First-principles data

We ran transition-state theory on optB88-vdW//r²SCAN+rVV10 on trichloro(cyclopentadienyl)hafnium adsorbed on methyl-terminated amorphous SiO2 with residual OH (2.8 Si-CH3 and 1.4 OH per nm²), a model of SiOCH (1.45 nm² cell, gas at 10 Pa) (remark: not checked against measurements; one patch of a glass that a learned potential made; the slab may have a lower form) and found that its log10 of the equilibrium fractional coverage by the intact molecule, ignoring reactions (250 °C) is -7.2.